Computed values

dangling bond on a Si atom bonded to three O, with S added, near the interface of SiO₂ on Si(110), 4.3 Å deep in a-SiO₂, measured from interface 2 by DFT-HSE06 (remark: one site in one model; the site was built around H, so may be tight; a lower structure may be missing; not checked against measurements) → passivation reaction energy (negative if exothermic) exchanging atoms with orthorhombic S8 (Fermi level at mid-gap of Si) -0.35 eV, passivation energy ΔE_pass with H₂S as precursor and H₂ as by-product (negative = exothermic), EF at midgap of Si 0.08 eV